Computed values

PBEsol predicts that ordered Sn$_{0.5}$Ge$_{0.5}$Se$_2$ (No. 1) has an energy of formation of -0.24 eV per atom.

r2SCAN gives a $\mathrm{Fe_{Ti}}$ center in L12 TiAl$_3$ (1-in-8 replacement) a lattice constant a of 3.946 Å, a mean distance from the doped site to its 12 nearest neighbours of 2.762 Å and a change in volume per atom of -0.748 %.

PBEsol gives a $\mathrm{v_{Zr}}^{0}$ center in NaBiZr$_2$O$_6$ (No. 12) (vs. pure elements, 30 atoms/cell) a defect formation energy of 10.53 eV.

BEEF-vdW predicts that a (010)-oriented ordered ZnSe$_{0.2}$Te$_{0.8}$ surface (No. 8) (thickness t = 8.5 Å) has an electron affinity of 3.72 eV.

HSE06 predicts that a $\mathrm{Cd_{Zn}}^{0}$ center (site 2 of 2) in CdZn$_5$O$_6$ (No. 157) (36 atoms per supercell) has a computed widest gap near the Fermi level of 2.027 eV and a computed gap between filled and empty levels of 2.027 eV.

PBEsol gives BaNiF$_6$ (No. 166) a volume of 13.3 Å³ per atom.

r2SCAN gives BaSrSi$_3$ (No. 38) an energy of formation of -0.45 eV per atom.

r2SCAN+SOC gives PtSTe (No. 6) a density of states within about 0.4 eV of the Fermi level of 0.312 states/eV per atom.